First-principles data

an O vacancy near the interface of amorphous SiO2 on amorphous InGaZnO4 (4.2 Å into the amorphous InGaZnO4 from interface 1, at a site bonded to 1 Ga + 2 In) was studied in HISS (remark: one site in one model; a metastable level in HSE06; the glass itself may hold the carrier; a nearby site is lower; a lower state of another sort isn't counted; a lower structure may be missing; the same calculation in HSE06 missed its lab check), where its Fermi level above the amorphous InGaZnO4 VBM at which charge states +2 and +1 have equal formation energy equals 3.21 eV.
Cu_Ga with added H near the a-Al2O3/a-InGaZnO4 interface (z = 1.9 Å into amorphous InGaZnO4, with z = 0 at interface 1) was studied in HISS (remark: one site in one model; a metastable level in HSE06; the same calculation in HSE06 missed its lab check), where its Fermi level above the amorphous InGaZnO4 VBM at which charge states +1 and 0 have equal formation energy equals 1.20 eV.